Computed values

AgCuAl2S4 [I-42m] (+1% biaxial strain in the (001) plane) was studied in SCAN, where its CBM effective mass equals 0.24 m₀.
Within GAM, Cs2AuBi [Cmcm] (+1.5% biaxial strain in the (100) plane) is found to have a reciprocal of the direction-averaged inverse hole effective mass of 1.183 m₀.